{"formula": "Hf3Zr2Ge3", "sg": "P63/mcm", "xc": "DFT (r2SCAN)", "number of electrons in occupied 5d states per Hf atom": 3.0, "normalized first moment of the occupied Hf 5d projected density of states about EF [eV]": -2.14, "number of electrons in occupied 4d states per Zr atom": 3.2, "normalized first moment of the occupied Zr 4d projected density of states about EF [eV]": -2.11, "number of electrons in occupied 4s states per Ge atom": 1.3, "normalized first moment of the occupied Ge 4s projected density of states about EF [eV]": -9.27}
{"formula": "MnCo3", "sg": "Pmmn", "xc": "DFT (r2SCAN)", "reflectance at 450 nm [%]": 59, "reflectance at 550 nm [%]": 61, "reflectance at 633 nm [%]": 61, "reflectance at 650 nm [%]": 62}
{"formula": "RbB3O5", "sg": "P2_12_12_1", "xc": "DFT (r2SCAN)", "shear elastic modulus [GPa]": 18.6, "elastic modulus [GPa]": 44.7, "Poisson's ratio (μ)": 0.20, "density ρ [g/cc]": 2.92, "bulk modulus of elasticity [GPa]": 24.1, "universal anisotropy": 3.8}
{"formula": "AlCr", "sg": "P4/nmm", "xc": "DFT (r2SCAN)", "ħω_p (intraband, unscreened) [eV]": 3.03, "minimum unscreened plasma energy over polarizations [eV]": 2.78, "lowest plasmon energy [eV]": 18.83, "αs (opaque sample) [%]": 48, "visible light transmittance of a 10 nm film [%]": 17, "hyperbolic bandwidth [eV]": 0.00}
{"formula": "TaNaSeS", "sg": "P6_3mc", "xc": "DFT (r2SCAN)", "S quadrupolar coupling constant CQ (absolute value) [MHz]": 2.32, "highest pure quadrupole resonance frequency of sulfur [MHz]": 1.16}
{"formula": "TaZrS4", "sg": "C2/m", "xc": "r2SCAN+rVV10", "number of electrons in occupied 4d states per Zr atom": 2.7, "number of electrons in occupied 5d states per Ta atom": 3.7, "number of electrons in occupied 3p states per S atom": 4.5, "normalized first moment of the occupied S 3p projected density of states about EF [eV]": -3.83}
{"formula": "AlScBi2O6", "sg": "P2_1/c", "xc": "DFT (r2SCAN)", "shear elastic modulus [GPa]": 78.2, "elastic modulus [GPa]": 205, "Poisson's ratio (μ)": 0.31, "density ρ [g/cc]": 8.16, "bulk modulus of elasticity [GPa]": 181, "universal anisotropy": 0.31}
{"formula": "CaZn3Ga2", "sg": "C2/m", "xc": "DFT (r2SCAN)", "computed bandgap energy [eV]": 0.0}
{"formula": "VCdTlF6", "sg": "Imma", "xc": "r2SCAN+U", "valence-band separation Ev1 − Ev2 within the VBM spin channel [eV]": 0.11}
{"formula": "C2H10MgN8O4", "sg": "P2_1/c", "xc": "r2SCAN+rVV10", "formation enthalpy [eV atom⁻¹]": -0.6}
{"formula": "C20H24Cl4N6Zn2", "sg": "P-1", "xc": "r2SCAN+rVV10 shifted to the HSE06 gap", "long-wavelength refractive index": 1.74, "electronic dielectric constant": 3.02, "refractive index at 589 nm": 1.79, "zero-frequency electronic birefringence Δn(0)": 0.240, "Δn at 589 nm": 0.294, "Abbe number (νd)": 19}
{"formula": "In5Pd3Sc2", "sg": "Cmc2_1", "xc": "DFT (r2SCAN)", "plasma frequency ωp [eV]": 3.32, "root-mean-square Fermi velocity [×10⁵ m/s]": 4.20, "figure of merit ρ0λ [×10⁻¹⁶ Ω m²]": 20.2, "smallest principal plasma frequency [eV]": 2.20, "maximum plasma frequency [eV]": 4.45, "product of bulk resistivity and mean free path (ρ0λ) along the optimal axis [×10⁻¹⁶ Ω m²]": 11.9}
{"formula": "Zn3Cu3Ir2", "sg": "Pmmm", "xc": "DFT (r2SCAN)", "mean Bader charge on iridium atoms [e]": -0.82, "mean Bader charge on copper atoms [e]": 0.11, "mean Bader charge on zinc atoms [e]": 0.44}
{"formula": "SmRbTe2", "sg": "R-3m", "xc": "r2SCAN+rVV10", "shear elastic modulus [GPa]": 18.7, "elastic modulus [GPa]": 46.7, "Poisson's ratio (μ)": 0.25, "density ρ [g/cc]": 5.37, "bulk modulus of elasticity [GPa]": 30.9, "universal anisotropy": 1.0}
{"formula": "Pd6Mn2B", "sg": "P4/mmm", "xc": "DFT (r2SCAN)", "reflectance at 450 nm [%]": 58, "reflectance at 550 nm [%]": 65, "reflectance at 633 nm [%]": 65, "reflectance at 650 nm [%]": 65}
{"formula": "Ac3CeK3O8", "sg": "R-3m", "xc": "DFT (r2SCAN)", "cell volume per atom [A^3/atom]": 21}
{"formula": "InV3Sb5", "sg": "P6/mmm", "case": "antimony-121 Mössbauer spectra", "xc": "r2SCAN+rVV10", "mean IS (vs. InSb) [mm/s]": -1.40}
{"formula": "RuZrGe2", "sg": "Pbam", "xc": "DFT (r2SCAN)", "D(EF) [per eV per atom]": 0.40}
{"formula": "Co4Ti3As4", "sg": "Pm", "xc": "DFT (r2SCAN)", "number of electrons in occupied 4p states per As atom": 3.8, "normalized first moment of the occupied As 4p projected density of states about EF [eV]": -4.52}
{"formula": "Au3Cu3Pd", "sg": "R-3", "xc": "DFT (r2SCAN)", "mean Bader charge on palladium atoms [e]": -0.13, "mean Bader charge on copper atoms [e]": 0.28, "mean Bader charge on gold atoms [e]": -0.24}
{"formula": "In3Zr5Se", "sg": "P6_3/mcm", "xc": "DFT (r2SCAN)", "ħω_p (intraband, unscreened) [eV]": 2.10, "minimum unscreened plasma energy over polarizations [eV]": 1.93, "lowest plasmon energy [eV]": 15.55, "αs (opaque sample) [%]": 48, "visible light transmittance of a 10 nm film [%]": 27, "hyperbolic bandwidth [eV]": 0.00}
{"formula": "ThRu4B4", "sg": "I41/acd", "xc": "DFT (r2SCAN)", "computed bandgap energy [eV]": 0.0}
{"formula": "GaZn2Ni3", "sg": "P4/mmm", "xc": "DFT (r2SCAN)", "average Bader volume of Ni [Å^3]": 12.0, "average Bader volume of Zn [Å^3]": 11.3, "average Bader volume of Ga [Å^3]": 11.5}
{"formula": "Ga2Rh4Y3", "sg": "C2/m", "xc": "DFT (r2SCAN)", "ρλ along the worst axis [×10⁻¹⁶ Ω m²]": 23.8}
{"formula": "ordered CaTe0.8S0.2", "sg": "Immm", "xc": "r2SCAN+rVV10", "electron DOS mass mde [m_0]": 0.96, "electron effective density of states (Nc) at 300 K [per cm³]": 2.4e+19, "ΔE to next CB [eV]": 0.11, "effective hole mass [m_0]": 0.45, "hole density-of-states effective mass [m_0]": 0.51, "valence band effective density of states Nv at 300 K [per cm³]": 9.1e+18}
{"formula": "Cu6GdNaO8", "sg": "Pm-3", "xc": "DFT (r2SCAN)", "valence-band separation Ev1 − Ev2 within the VBM spin channel [eV]": 0.00}
{"formula": "In2CuLa2", "sg": "C2/m", "xc": "DFT (r2SCAN)", "number of electrons in occupied 5s states per In atom": 1.2, "normalized first moment of the occupied In 5s projected density of states about EF [eV]": -5.41, "number of electrons in occupied 5p states per In atom": 2.3, "normalized first moment of the occupied In 5p projected density of states about EF [eV]": -1.51}
{"formula": "Rb2PtC4N4", "sg": "Imma", "xc": "DFT (r2SCAN)", "second-order elastic constant C11 [GPa]": 17.4, "second-order elastic constant C12 [GPa]": 10.5, "second-order elastic constant C13 [GPa]": 10.8, "second-order elastic constant C22 [GPa]": 52.5, "second-order elastic constant C23 [GPa]": 20.4, "second-order elastic constant C33 [GPa]": 41.1}
{"formula": "LiMg4Fe2H13", "sg": "P63/mmc", "xc": "DFT (r2SCAN)", "number of electrons in occupied 3d states per Fe atom": 7.3, "barycentre of the filled part of the Fe 3d band referenced to the valence band edge Ev [eV]": -0.89, "number of electrons in occupied 1s states per H atom": 1.4, "barycentre of the filled part of the H 1s band referenced to the valence band edge Ev [eV]": -3.86}
{"formula": "Sc8Co2Ru", "sg": "C2/m", "xc": "DFT (r2SCAN)", "minimum Sc–Ru interatomic distance [Å]": 2.50, "minimum Sc–Co interatomic distance [Å]": 2.55}
{"formula": "Au4AgCu", "sg": "C2/m", "xc": "DFT (r2SCAN)", "cell volume per atom [A^3/atom]": 17}
{"formula": "Ir2Ca3As4", "sg": "C2/m", "case": "iridium-193 Mössbauer spectra", "xc": "DFT (r2SCAN)", "iridium isomer shift referenced to metallic iridium [mm/s]": -0.45}